{"formula": "gallium(III) phosphide (GaP)", "case": "vanadium-for-Ga substitution, 1 in 27", "xc": "r2SCAN+rVV10", "net spin moment of the cell [μB]": 2, "largest spin moment on one atom [μB]": 1.738}
{"formula": "AsNbO4", "sg": "No. 7", "case": "Cl-for-O substitution (Cl_{O}) (site 3 of 4), 1 in 16", "xc": "PBEsol+SOC", "net spin moment of the cell [μB]": 0.998, "largest spin moment on one atom [μB]": 0.603, "largest orbital moment on one atom, in size [μB]": 0.040}
{"formula": "Ba2LaSbO6", "sg": "No. 12", "case": "N-for-O substitution (N_{O}) (4-fold site), 1 in 24", "xc": "AM05", "net spin moment of the cell [μB]": 1, "largest spin moment on one atom [μB]": 0.799}
{"formula": "Cs3Au2I", "sg": "No. 123", "case": "neutral Au-site vacancy (V_{Au}), 24-atom cell", "xc": "HSE06", "remark": "doubtful", "net spin moment of the cell [μB]": 0.500, "largest spin moment on one atom [μB]": 0.005}